{"compound": "Na3H2At", "space_group": "I4/mmm", "method": "rev-vdW-DF2", "conduction-band effective mass [m_e]": 0.42}
{"compound": "MgYAl", "space_group": "P6_3/mmc", "method": "OFR2", "V/N [Å³ per atom]": 23.0}
{"compound": "Ti2GeN", "space_group": "R-3m", "method": "SevenNet-0 (machine-learned potential)", "VRH shear modulus G [GPa]": 49.33, "Young's modulus E in the Hill approximation [GPa]": 134.1, "elastic constant C11 [GPa]": 220.7, "elastic constant C12 [GPa]": 104.3, "elastic constant C13 [GPa]": 134.0, "elastic constant C33 [GPa]": 257.6}
{"compound": "ScMoSnN", "space_group": "P6_3mc", "method": "PBEsol", "ΔH_f [eV per atom]": -0.85}
{"compound": "LiCrSe2", "space_group": "R3m", "method": "PBEsol+SOC", "magnetization M [Bohr magnetons per atom]": 0.75}
{"compound": "NbMo2RuN4", "space_group": "P3m1", "method": "PET-MAD-S 1.6 (machine-learned potential)", "elastic constant C44 [GPa]": 176.6, "Poisson's ratio ν_H in the Hill approximation": 0.290, "longitudinal acoustic velocity (polycrystalline average) [km s⁻¹]": 7.079, "S-wave velocity of the polycrystalline material [km s⁻¹]": 3.847, "θ_D from the mean sound velocity [K]": 590.1}
{"compound": "scheelite-type SrWO4", "system": "+1.5% uniaxial strain along [110]", "method": "r2SCAN", "V/N [Å³ per atom]": 14.8}
{"compound": "Bi2InTeSe3Cl", "space_group": "Cm", "method": "MS-PBEl", "remark": "doubtful: it includes the strain energy of another functional's geometry", "mixing energy relative to Bi2InSe4Cl and Bi2InTe4Cl in the C2/m structure [meV per atom]": -5.580}
{"compound": "KGaSnS4", "space_group": "I-4", "system": "+0.75% biaxial strain in the (001) plane", "method": "PBEsol", "static k value": 8.1}
{"compound": "BiAs3S2Te4", "space_group": "R3m", "method": "r2SCAN+D3(BJ)-ATM", "calculated E_g^dir [eV]": 0.446}
{"compound": "Lu2OSeF2", "space_group": "R-3m", "method": "PBEsol", "V/N [Å³ per atom]": 14.5}
{"compound": "Cd2Hg2SSe3", "space_group": "Pm", "method": "PET-MAD-S 1.6 (machine-learned potential)", "S-wave velocity of the polycrystalline material [km s⁻¹]": 1.441, "θ_D from the mean sound velocity [K]": 158.6}